We ran rev-vdW-DF2 on YInCl<sub>6</sub> (C2/c, no. 15) (remark: doubtful) and found that its orientationally averaged effective hole mass (harmonic average) is 1.993 m₀.

We ran r²SCAN+rVV10 on InB2N3 (P63/m) and found that its orientationally averaged effective hole mass (harmonic average) is 1.641 m₀.

When Y<sub>3</sub>SbO<sub>6</sub> (R-3, no. 148) is calculated with vdW-DF2 (remark: doubtful), the orientationally averaged effective hole mass (harmonic average) is 2.438 m₀.

When Pb<sub>6</sub>STe<sub>5</sub> (C2/m, no. 12) is calculated with DFT-PBEsol (remark: doubtful), the orientationally averaged effective hole mass (harmonic average) is 0.103 m₀.

We ran N12 on BaGa<sub>2</sub>Al<sub>2</sub>O<sub>7</sub> (R32, no. 155) (remark: doubtful) and found that its orientationally averaged effective hole mass (harmonic average) is 6.427 m₀.

We ran DFT-r2SCAN on SrCaHf2O6 (Pmn21) (remark: doubtful) and found that its orientationally averaged effective hole mass (harmonic average) is 3.398 m₀.

We ran r²SCAN+D3(BJ) on Mg<sub>2</sub>AuInS<sub>4</sub> (I-42m, no. 121) (remark: doubtful) and found that its orientationally averaged effective hole mass (harmonic average) is 0.583 m₀.

We ran DFT-r2SCAN on KTlI<sub>2</sub> (R-3m, no. 166) (at 2 GPa) and found that its orientationally averaged effective hole mass (harmonic average) is 0.795 m₀.

We ran DFT (LDA) on C<sub>5</sub>H<sub>8</sub>Se<sub>3</sub> (C2/c, no. 15) (constrained to the C<sub>5</sub>H<sub>8</sub>Te<sub>3</sub> lattice) and found that its orientationally averaged effective hole mass (harmonic average) is 3.314 m₀.

We ran r²SCAN+D3(BJ)-ATM on ordered YAgSe<sub>0.75</sub>S<sub>0.25</sub>Te (Pm, no. 6) (+1.8% shear, axes [001] and [010]) and found that its orientationally averaged effective hole mass (harmonic average) is 0.705 m₀, its strain energy per atom is 0.586 meV/atom and its shear stress σ<sub>s</sub> is 0.389 GPa.

When C<sub>11</sub>H<sub>20</sub>N<sub>2</sub>O<sub>3</sub> (P1, no. 1) is calculated with r²SCAN+D3(BJ) (remark: doubtful), the orientationally averaged effective hole mass (harmonic average) is 4.041 m₀.

When ordered In<sub>0.25</sub>Ga<sub>0.75</sub>Sb<sub>0.25</sub>As<sub>0.75</sub> (P1, no. 1) is calculated with DFT-r2SCAN (remark: doubtful: the gap is so narrow that the bands may be inverted), the orientationally averaged effective hole mass (harmonic average) is 0.064 m₀.

We ran DFT-PBEsol on SiO<sub>2</sub> (P2<sub>1</sub>/c, no. 14) (-2.25% (100) biaxial strain, out-of-plane dimension fixed) (remark: doubtful) and found that its orientationally averaged effective hole mass (harmonic average) is 3.044 m₀.

We ran DFT (LDA) on Li<sub>3</sub>AsO<sub>4</sub> (P-43n, no. 218) and found that its orientationally averaged effective hole mass (harmonic average) is 1.649 m₀.

When CH<sub>3</sub>Br (Cmc2<sub>1</sub>, no. 36) is calculated with r²SCAN+D3(BJ) (remark: doubtful), the orientationally averaged effective hole mass (harmonic average) is 2.508 m₀.

When Al<sub>2</sub>Se<sub>5</sub> (C2/m, no. 12) (at 4.5 GPa) is calculated with DFT (LDA), the orientationally averaged effective hole mass (harmonic average) is 0.766 m₀.